compound, space group, method, result
TiF4, P21/c, r2SCAN+rVV10, mean Bader effective charge Q_B of Ti 2.52 e; mean Bader effective charge Q_B of F -0.63 e
NiFe2V3(PO4)6, "P1, no. 1", r2SCAN+U, C11 197 GPa; C12 119 GPa; C13 112 GPa; C22 202 GPa; C23 102 GPa; C33 219 GPa